At the hybrid DFT (HSE06) level, the H interstitial adjacent to a N-for-O substitution in monoclinic gallia (charge +1, spin 1/2, on the O site with 3 Ga at a mean 1.87 Å, about C1 symmetry, nucleus: Ga with 3 O at 1.83 to 1.87 Å and 1 N at 1.89 Å, 1.89 Å from the atom with the most spin) (remark: this charge is never the stable one; the isotropic part lacks core polarization) shows a smallest-magnitude principal value of the ⁶⁹Ga hyperfine tensor of -115 MHz, an intermediate-magnitude principal value of the ⁶⁹Ga hyperfine tensor of -122 MHz and a ⁶⁹Ga A-tensor eigenvalue of largest magnitude of -124 MHz.